DFT results

formula  symmetry  theory  frequency of the lowest Γ-point optical mode (negative values denote imaginary frequencies) [1/cm]
hexagonal Cu2LaSn3  P6/mmm  DFT-LDA  -35.32